First-principles data

Task: estimate the harmonic transition-state theory on optB88-vdW//rev-vdW-DF2 result for the reaction SiBr2N(CH3)2* → N(CH3)2* + SiBr2* on Si-terminated Mo5Si3(110) (remark: the same calculation in rev-vdW-DF2 missed its lab check on barriers).
Answer: log10 of the forward rate constant in s⁻¹ (200 °C) 8.1, log10 of the forward rate constant in s⁻¹ (300 °C) 9.1, log10 of the forward rate constant in s⁻¹ (400 °C) 9.8 and log10 of the backward rate constant in s⁻¹ (300 °C, per site at unit coverages) 3.0

Task: estimate the HSE06 result for a phosphorus-on-silicon substitution neighboring an oxygen monovacancy in zircon-type hafnium(IV) silicate (spin-1/2 center with charge 0, near-Cs symmetry) (remark: this charge is never the stable one).
Answer: net spin on all the Hf atoms 0.58 electrons, net spin on all the O atoms 0.27 electrons, net spin on all the P atoms 0.14 electrons and net spin on all the Si atoms 0.02 electrons

Task: estimate the optB88-vdW//rev-vdW-DF2 result for H2O2(ads) → OOH(ads) + H(ads) on Ir(111) at a Cl precoverage of 7.8 nm⁻² (surface cell area 1.03 nm²) (remark: the same calculation in rev-vdW-DF2 missed its lab check on clean surfaces' barriers; the layer rearranges into a higher form than its reference, and a lower one may exist; the search may have missed a lower arrangement of the layer; a reactant or product has no intact minimum).
Answer: activation barrier from the adsorbed reactant 1.01 eV, energy of the transition state relative to the gas-phase reactant 0.35 eV and energy of the transition state less that on the clean surface, both relative to the gas 0.43 eV

Task: estimate the HSE06 ΔSCF on r2SCAN+rVV10 geometries result for an N atom (in C4H13N2Si; bonded to 2 C and Si; accepting an H bond from O) of the adsorbed product of the step O-H* + SiH(NMe2)3 → O-SiH(NMe2)2* + HNMe2 on hydroxylated anatase TiO2(001) at a terminal OH coverage of 4.7 nm⁻² (surface concentration Γ = 0.78 nm⁻²) (remark: not checked against measurements; the real surface's full reconstruction is left out; the product may have lower forms).
Answer: core-level N 1s binding-energy shift (relative to N bonded to 2 C and Si in gaseous SiH(NMe2)3) 0.62 eV